Calculated properties

Crystal  Symmetry  Method  Band centre from the valence band top (filled shells, Te 5p) [eV]
copper aluminum telluride  I-42d  r2SCAN+rVV10  -3.36